orthorhombic La2Zn2SiGe [C2221]
functional: HSE06
remark: doubtful: the cells may differ in a second way, such as a distortion that only some of them made, so their differences needn't come from the stated change
energy of mixing from LaZnSi and LaZnGe in the I-4m2 structure: 0.541 meV/atom